Simulation summary

Compound; Symmetry; Case; Theory; Remark; Result; experiment
HfZr2N3; I4/mmm; (110) surface, slab thickness = 4.6 Å; rev-vdW-DF2; -; workfunction 2.81 eV; -
β-GaSe; P63/mmc; sheet, 1 layer; PET-OMat-S+D3(BJ) (machine-learned potential); -; energy of cleavage 0.30 J/m^2; -
YScIn2AlN5; Imm2; -; SevenNet-l3i5 (machine-learned potential); -; formation energy from the elements -0.76 eV atom⁻¹; -
bcc Fe; Im-3m; (001) surface, 11.3 Å film; r2SCAN; doubtful: it includes the strain energy of another functional's geometry; surface formation energy 2.27 J/m^2; Fe (α (bcc), Im-3m): mean surface energy = 2.2 J/m²
SiGe3O8; P3; -; AM05; doubtful: it includes the strain energy of another functional's geometry; energy relative to the composition-weighted average of SiO2 and GeO2 in their P6322 forms 6.276 meV/atom; -
SnGeSi2O8; Imm2; -; PBEsol; doubtful: the cell and its end members may not have kept one structure; energy relative to the composition-weighted average of GeSiO4 and SnSiO4 in their I41md forms 22.58 meV/atom; -
TiVC2; P4/mmm; (110) surface, slab thickness = 4.2 Å; PBEsol; -; theoretical energy band gap 0.00 eV; -
GeAsSe; Pnna; two-dimensional (2D) nanosheet, 2L; PBE+D3(BJ); -; energy of cleavage 0.38 J/m^2; -
HfZrGe2O8; I-4; Bi substituting for Ge (site 2 of 2), 1 in 4; WC; doubtful: the moment doesn't fit the electron count, so bands are partly filled on this k-mesh; "net magnetic moment of the simulation cell (spin only) 0.809 μ_B; largest on-site spin moment 0.140 μ_B"; -
Ge2N2O; Cmc21; (010) surface, 5.8 Å film; HSE06@PBE; -; ionization potential 7.28 eV; -
BiSbSe2Te; R3m; -; PBE+D3(BJ); -; "c13 26.26 GPa; c33 47.83 GPa; c44 33.09 GPa; VRH Poisson's ratio 0.243"; -
TiPtSi2; Pmn21; (010) surface, slab thickness = 10.9 Å; PBE; -; density of states within about 0.2 eV of the Fermi energy 0.541 states/eV per atom; -